First-principles data

formula	space group	method	result
BaCuPTe4	I-4, No. 82	r2SCAN0	calculated smallest valence-to-conduction band gap at the same k-point 2.389 eV
MoSn3S6Se2	C2/m, No. 12	PBEsol	average volume per atom 23.4 A^3/atom
V2S3Se	P3m1, No. 156	vdW-DF-cx	net magnetic moment μ 0.25 μB per atom
CaLa2Se3	P-3m1, No. 164	BLYP	ΔEf -2.09 eV per atom